Computed values

Within GGA-PBE, Ga3PAs2 [Imm2] (on the lattice of In3PAs2) is found to have a calculated band gap of 0.00 eV.
Within GGA-PBEsol, tetragonal In₂GaScN₄ [I4̄, tetragonal] (+0.8% biaxial strain in the (100) plane) is found to have an energy relative to the unstrained structure of 0.742 meV per atom and an avg. in-plane stress (+ = tension) of 1.117 GPa.